First-principles data

Task: estimate the GGA-PBEsol result for L11 NiCu (at 4.5 gigapascals).
Answer: min. optical phonon freq. at Γ (imag. as negative) 142.9 cm^-1

Task: estimate the rSCAN result for rock-salt barium monotelluride.
Answer: Voigt-Reuss-Hill Poisson ratio ν_VRH 0.251, polycrystalline longitudinal sound velocity 3.304 km/s, transverse elastic wave velocity in the polycrystal 1.906 km/s and Debye temperature derived from elastic moduli 178.0 K

Task: estimate the RPBE result for CdZnSnO4 (space group Pmma) (remark: doubtful: it includes the strain energy of another functional's geometry).
Answer: formation energy per atom -1.26 eV/atom

Q: What does LDA give for In2PSb (space group P-4m2)?
A: The modulus of rigidity (Hill average) is 26.22 GPa, the aggregate Young's modulus Y (VRH) is 68.21 GPa, the elastic tensor component C11 is 98.15 GPa, the elastic tensor component C12 is 28.65 GPa, the elastic tensor component C13 is 44.69 GPa and the elastic tensor component C33 is 81.07 GPa.

Task: estimate the PET-OMat-S (machine-learned potential) result for NaAgClBr (space group R3m) (+0.75% biaxial strain in the (0001) plane).
Answer: ΔE vs. the undeformed cell 0.351 meV atom⁻¹ and mean in-plane stress (negative in compression) 0.305 GPa

Task: estimate the r²SCAN result for Ir3Ge7 (space group Im-3m) (+1% uniaxial deformation along [001], cell otherwise fixed).
Answer: average DOS within approximately ±0.4 eV of the Fermi level 0.177 states/eV per atom, ΔE vs. the undeformed cell 1.357 meV atom⁻¹ and uniaxial stress (tension positive) 2.846 GPa

Q: What does LDA give for GeSi5C5Sn (space group P3m1) (remark: doubtful: it includes the strain energy of another functional's geometry)?
A: The formation energy per atom is 0.21 eV/atom.

Q: What does r2SCAN+D3(BJ) give for AsSbSe2Te (space group P2/m)?
A: The volume is 26.7 Å³/atom.

Q: What does r²SCAN give for LaRhGe3 (space group I4mm) (+3% biaxial strain in (110), no Poisson relaxation)?
A: The mean NN distance is 2.619 Å, the d_min(La–first shell) is 3.223 Å and the first-shell La bond distance (max.) is 3.659 Å.

Q: What does GGA-PBEsol give for hafnium germanate (space group P-42_1m)?
A: The electron band mass is 0.42 m_e.

Task: estimate the EAM (force field) result for Co3Pt (space group Pm-3m) (at 5 GPa).
Answer: min. optical phonon freq. at Γ (imag. as negative) 155.4 cm^-1

Task: estimate the GGA-PBEsol result for CsNaPb2I6 (space group P4/mmm).
Answer: formation energy per atom -0.99 eV/atom

Task: estimate the GGA-PBEsol result for RbTlTe2 (space group P6_3/mmc).
Answer: D_calc 6.227 g cm⁻³, mean NN distance 3.210 Å, length of lattice vector a 4.425 Å, lattice constant c 17.14 Å and avg. NN distance at the Tl site (6 neighbors) 3.069 Å

Task: estimate the PBEsol+D3(BJ) result for InAlN2 (space group P-6m2) (at 8 GPa).
Answer: computed E_gap 1.01 eV
In experiments on Al0.5In0.5N (alloy, wurtzite, P63mc), the optical gap is 2.56 eV (film, sputtered on sapphire, degenerate n-type 10^20-10^21 cm-3, Burstein-Moss shifted).

Q: What does GGA-PBEsol give for B2NAs (space group R3m)?
A: The average DOS within approximately ±0.2 eV of the Fermi level is 0.058 states/eV per atom.

Q: What does GGA-PBE give for AgCuCl2 (space group P3m1) (at 4 gigapascals)?
A: The volume strain εV is -9.811 %.